Computed values

crystal & symmetry & case & theory & remark & result \\
\hline
HfTa5Mo4 (101) surface & P4/mmm, no. 123 & 6.3 Å slab & HISS & - & work function 3.8 eV \\
Ni2ZnAl2 & P4/mbm & neutral Ni-on-Zn antisite, 30-atom cell & r²SCAN & - & density of states within about 0.4 eV of the Fermi level 0.312 states/eV per atom \\
Ru7Rh & P-6m2, no. 187 & Mn-for-Ru substitution (Mn(Ru)) (site 4 of 4), x_Mn = 3.57% & GGA-PBEsol & - & density of states within about 0.4 eV of the Fermi level 0.875 states/eV per atom; spin polarisation near the Fermi level 0.68 %; net spin moment of the cell 1.011 μB; largest spin moment on one atom 1.482 μB \\
NbRuAu (100) surface & Cmcm, no. 63 & 9.2 Å slab & r²SCAN & - & work function 4.1 eV \\
Al2OSe2 & Imm2, no. 44 & - & HSE & - & lattice constant a 3.843 Å; lattice constant b 10.79 Å; lattice constant c 5.649 Å; density 3.233 g/cm³; mean distance to the nearest neighbour 1.974 Å; mean distance from O to its 2 nearest neighbours 1.692 Å \\
YScPd2 & Fm-3m & neutral Pd-on-Y antisite, 32-atom cell & DFT-LDA & - & density of states within about 0.4 eV of the Fermi level 0.631 states/eV per atom \\
Ti2WAl & Fm-3m, no. 225 & Zr-for-Ti substitution (Zr(Ti)), site fraction 1/16 & TM & doubtful: it includes the strain energy of another functional's geometry & substitution energy 0.5 eV \\
rocksalt NpS & - & neutral interstitial S (S(i)), 32-atom supercell & GGA-PBEsol & - & density of states within about 0.4 eV of the Fermi level 2.756 states/eV per atom; spin polarisation near the Fermi level 79.28 %; net spin moment of the cell 63.12 μB; largest spin moment on one atom 3.308 μB \\